| crystal | symmetry | system | theory | remark | result |
|---|---|---|---|---|---|
| NbMo3As6 | Cm, no. 8 | neutral boron interstitial (B_i), simulation box of 30 atoms | r²SCAN | - | largest host-atom relaxation distance 0.225 angstrom |
| 3R-AgAlO2 | - | chromium atom occupying a silver lattice site (CrAg), doped with 25% chromium | PBEsol+DMFT | - | largest long-lived d-shell local moment in the paramagnetic state 4.615 Bohr magnetons; maximum equal-time d-shell moment 4.658 Bohr magnetons |
| HfW3N2 | P4mm, no. 99 | carbon atom occupying a nitrogen lattice site (CN) (next to 4 Hf and 2 W), 1-in-8 replacement | mBEEF | doubtful: it includes the strain energy of another functional's geometry | substitution energy E_sub 1.80 eV |
| La3YSb4 | Cmmm, no. 65 | neutral antimony-site vacancy (VSb) (next to 5 La and 1 Y), 32 atoms per supercell, pure elements as reference | WC | doubtful: it includes the strain energy of another functional's geometry | formation energy E_f 3.33 eV |
| Mg2Sc4SnSi3 | Amm2 | - | SCAN+rVV10 | doubtful: it includes the strain energy of another functional's geometry | ΔH_mix relative to MgSc2Sn2 (P4/mbm) and MgSc2Si2 (P4/mbm) 24.51 meV/atom |
| IrNiCu2 | P4mm | (110) surface, 9.2 Å film | HSE12s | - | calculated E_g 0.00 eV |
| MgSiO3 ilmenite | - | antimony atom occupying a magnesium lattice site (SbMg), 1-in-14 replacement | TASK | - | net spin magnetic moment per cell 0.992 Bohr magnetons; max. atomic spin moment m_s 0.429 Bohr magnetons |
| SrMgAg5 | I-4m2 | - | MACE-MPA-0 (machine-learned potential) | - | mean atomic volume 21.5 Å³ per atom |
| V2Si2O7 | C2/m | In substituting for Si, 1 in 6 | GAM | doubtful: it includes the strain energy of another functional's geometry | substitution energy E_sub 4.50 eV |
| La4Sn3 | I-43d | - | LDA | doubtful: the average over energy may be far from the value at the Fermi level itself, and can even change the other way | average DOS within approximately ±0.4 eV of the Fermi level 0.660 states/eV per atom |
| Ag2MnSnS4 | I-42m, no. 121 | cobalt atom occupying a silver lattice site (CoAg), 1-in-8 replacement | r2SCAN+rVV10 | - | substitution energy E_sub 0.33 eV |
| TaMo3(0 0 1) surface | P4/nmm, no. 129 | thickness t = 12.7 Å | HSE06 | doubtful: it includes the strain energy of another functional's geometry | surface formation energy 4.39 J/m² |
| Cr3Si-type Ti3Pt | - | silver atom occupying a titanium lattice site (AgTi), 1-in-24 replacement | PBEsol | - | average DOS within approximately ±0.4 eV of the Fermi level 1.114 states/eV per atom |
| Hf2Ni2AlSb | I-42d, no. 122 | - | EV93 | doubtful | average electron effective mass 0.54 m₀ |
| LiBaP | P-6m2, no. 187 | scandium atom occupying a barium lattice site (ScBa), 1-in-8 replacement | HSE06+SOC | - | calculated width of the largest electronic gap close to E_F 0.856 eV; net spin magnetic moment per cell 1 Bohr magnetons; max. atomic spin moment m_s 0.454 Bohr magnetons; highest atom-resolved orbital moment m_L in absolute value 0.735 Bohr magnetons |
| Mg2Ir3Sb | - | (10-10) surface slab, slab thickness of about 8 Å, indexed in the ordered cell, Mg atoms nearest the surface replaced with In | HSEsol | doubtful | workfunction 4.51 eV |
| TaFeB | P-62m | (10-10) surface, 5.1 Å film | PBEsol+SOC | - | net magnetic moment μ 0.22 Bohr magnetons per atom |
| LaAu2In2 | I4/mmm | - | OFR2 | - | average DOS within approximately ±0.2 eV of the Fermi level 0.533 states/eV per atom |
| Y6GaAs2(10-10) surface | P-62m, no. 189 | thickness t = 6.8 Å | HISS | - | workfunction 2.78 eV |
| Pd2AgSn2(10-10) surface | P-3m1, no. 164 | thickness t = 3.9 Å | r²SCAN | - | average DOS within approximately ±0.2 eV of the Fermi level 0.488 states/eV per atom |
| RhGaSe3 | P21/m, no. 11 | 2D form, N = 2 layers | rVV10 | doubtful: differences from other cells or methods may come from unequal k-meshes, smearings or other settings | cleavage energy 0.40 J/m² |
| Mn6BGe2 | P-62m, no. 189 | - | PBEsol | - | net magnetic moment μ 0.79 Bohr magnetons per atom |
| BaLa2Pt(11-20) surface | R-3m, no. 166 | thickness t = 8.4 Å | optB88-vdW | - | workfunction 1.73 eV |
| Pd5Ag | - | (010) surface slab, thickness of about 12 Å, with substitution of the outermost Pd by Au | PBEsol | - | average DOS within approximately ±0.2 eV of the Fermi level 1.081 states/eV per atom |
| Pb4S2SeTe | P-1, no. 2 | bismuth atom occupying a tellurium lattice site (BiTe), 1-in-4 replacement | PET-MAD-S 1.6 (machine-learned potential) | - | substitution energy E_sub 1.50 eV |
| CoGe2 | C2/m | (100) surface, 7.2 Å film | r²SCAN | - | surface formation energy 1.11 J/m² |
| HfZrSe2Te2 | P3m1, no. 156 | neutral hafnium-site vacancy (VHf) (next to 6 Te), 48 atoms per supercell, pure elements as reference | r2SCAN-L | doubtful: it includes the strain energy of another functional's geometry | formation energy E_f 4.48 eV |
| CaCdV2O7 | C2, no. 5 | - | LDA | - | ΔE_f -2.58 eV atom⁻¹ |
| La3Pd2CuAl3 | P31m | Zr substituting for La, 1 in 9 | HSEsol | - | average DOS within approximately ±0.4 eV of the Fermi level 0.437 states/eV per atom |
| Sb2SSeTe | C2/m, no. 12 | 2D form, N = 2 layers | HSE06+D3(BJ) | - | ionization potential 5.18 eV |
| MgY2Pd3Al4 | P-4m2, no. 115 | platinum atom occupying a palladium lattice site (PtPd) (8-fold site), 1-in-12 replacement | r²SCAN | - | substitution energy E_sub -0.76 eV |
| Rb2NaMnH6 | P-3m1 | (11-20) surface, 5.9 Å film | HISS | - | net magnetic moment μ 0.20 Bohr magnetons per atom |